DFT results

Crystal & Space group & System & Theory & Remark & Highest-frequency Γ mode without LO–TO splitting [cm-1] \\
\hline
B3N2P & Imm2 & +3.6% biaxial strain in the (100) plane & DFT-PBEsol & without LO-TO splitting & 909 \\